According to DFT (r2SCAN), Mg replacing Al at the (101)[010] STGB in θ-CuAl₂ (substituting for Al 2.4 Å from the boundary plane, one solute atom per 0.92 nm²) (remark: not checked against measurements; a lower structure of the clean boundary exists) has an energy change on moving the solute from a substitutional site in bulk CuAl₂ to the segregation site of -0.06 eV.

According to rev-vdW-DF2, Si substituting for Al at the coincidence interface of Al-terminated θ-CuAl2(001) with two sheets of graphene (one solute atom per 1.08 nm², matched at 3:20 surface cells, rotated by 15°, graphene strained by 3.5% and -0.4%) (remark: not checked against measurements; an idealized interface, with no sites tried inside the graphene) has a min E_seg vs. substitutional solute in bulk CuAl₂ (E_seg < 0: segregation favored) of -0.15 eV.

At the DFT (r2SCAN) level, S substituting for Al at the coincidence interface of Al-terminated θ-CuAl2(001) with O-terminated α-quartz SiO2(0001) (one solute atom per 1.08 nm², matched at 3:5 surface cells, rotated by 15°, SiO2 strained by 3.5% and -0.4%) (remark: not checked against measurements; an idealized interface, with no sites tried inside the SiO2; the partner has distorted) shows a min E_seg vs. substitutional solute in bulk CuAl₂ (E_seg < 0: segregation favored) of -1.94 eV.

At the DFT (r2SCAN) level, Cl substituting for Al at the metastable form of the coincidence interface of Al-terminated θ-CuAl2(001) with Ta-terminated WC-type TaN(0001) (one solute atom per 1.08 nm², matched at 3:15 surface cells, rotated by 15°, TaN strained by 0.1% and -3.7%) (remark: not checked against measurements; an idealized interface, with no sites tried inside the TaN; the clean interface may be only metastable) shows a min E_seg vs. substitutional solute in bulk CuAl₂ (E_seg < 0: segregation favored) of -0.71 eV.

At the DFT (r2SCAN) level, Cl substituting for Al at the coincidence interface of Al-terminated θ-CuAl2(001) with Ti(0001) (substituting on the most compressed Al site, one solute atom per 1.08 nm², matched at 3:15 surface cells, rotated by 15°, Ti strained by 0.1% and -3.6%) (remark: not checked against measurements; an idealized interface, with no sites tried inside the Ti; the partner has distorted; the host has moments that may be an artifact; the interface was relaxed in a higher electronic state) shows an energy change on moving the solute from a substitutional site in bulk CuAl₂ to the segregation site of -0.46 eV.